DFT results

compound & symmetry & method & result \\
\hline
LaGaAl & P$\bar{6}$m2 & GGA-PBEsol & resistivity times mean free path, ρλ (mean over directions) 17.79 10⁻¹⁶ Ω m²; resistivity times mean free path, ρλ (in the basal plane) 15.76 10⁻¹⁶ Ω m²; resistivity times mean free path, ρλ (along c) 23.98 10⁻¹⁶ Ω m²; Poisson's ratio (Hill average) 0.201; longitudinal speed of sound in a polycrystal 5.002 km/s; transverse speed of sound in a polycrystal 3.062 km/s \\
MgAgZn2 & I4/mmm & GGA-PBEsol & resistivity times mean free path, ρλ (mean over directions) 11.10 10⁻¹⁶ Ω m²; resistivity times mean free path, ρλ (in the basal plane) 9.939 10⁻¹⁶ Ω m²; resistivity times mean free path, ρλ (along c) 14.46 10⁻¹⁶ Ω m²; Poisson's ratio (Hill average) 0.344; longitudinal speed of sound in a polycrystal 4.128 km/s; transverse speed of sound in a polycrystal 2.016 km/s \\
CaLaIrCu & P3m1 & GGA-PBEsol & resistivity times mean free path, ρλ (mean over directions) 17.91 10⁻¹⁶ Ω m²; resistivity times mean free path, ρλ (in the basal plane) 32.24 10⁻¹⁶ Ω m²; resistivity times mean free path, ρλ (along c) 9.478 10⁻¹⁶ Ω m²; Poisson's ratio (Hill average) 0.338; longitudinal speed of sound in a polycrystal 3.739 km/s; transverse speed of sound in a polycrystal 1.850 km/s \\
YZrN2 & R-3m & GGA-PBEsol & resistivity times mean free path, ρλ (mean over directions) 11.67 10⁻¹⁶ Ω m²; resistivity times mean free path, ρλ (in the basal plane) 12.04 10⁻¹⁶ Ω m²; resistivity times mean free path, ρλ (along c) 10.99 10⁻¹⁶ Ω m²; Poisson's ratio (Hill average) 0.210; longitudinal speed of sound in a polycrystal 8.002 km/s; transverse speed of sound in a polycrystal 4.848 km/s \\
AgHfPd$_{2}$ & P4/mmm & GGA-PBEsol & resistivity times mean free path, ρλ (mean over directions) 14.47 10⁻¹⁶ Ω m²; resistivity times mean free path, ρλ (in the basal plane) 12.52 10⁻¹⁶ Ω m²; resistivity times mean free path, ρλ (along c) 21.04 10⁻¹⁶ Ω m²; Poisson's ratio (Hill average) 0.348 \\
PtCu2In & I-4m2 & GGA-PBEsol & resistivity times mean free path, ρλ (mean over directions) 9.804 10⁻¹⁶ Ω m²; resistivity times mean free path, ρλ (in the basal plane) 11.86 10⁻¹⁶ Ω m²; resistivity times mean free path, ρλ (along c) 7.279 10⁻¹⁶ Ω m²; Poisson's ratio (Hill average) 0.393 \\
VRh2Ir & P4/mmm & GGA-PBEsol & resistivity times mean free path, ρλ (mean over directions) 9.725 10⁻¹⁶ Ω m²; resistivity times mean free path, ρλ (in the basal plane) 9.924 10⁻¹⁶ Ω m²; resistivity times mean free path, ρλ (along c) 9.349 10⁻¹⁶ Ω m²; Poisson's ratio (Hill average) 0.238; longitudinal speed of sound in a polycrystal 6.408 km/s; transverse speed of sound in a polycrystal 3.756 km/s \\
BaMg$_{2}$Pt & R3m & GGA-PBEsol & resistivity times mean free path, ρλ (mean over directions) 17.71 10⁻¹⁶ Ω m²; resistivity times mean free path, ρλ (in the basal plane) 15.38 10⁻¹⁶ Ω m²; resistivity times mean free path, ρλ (along c) 25.45 10⁻¹⁶ Ω m²; Poisson's ratio (Hill average) 0.361; longitudinal speed of sound in a polycrystal 3.058 km/s; transverse speed of sound in a polycrystal 1.427 km/s \\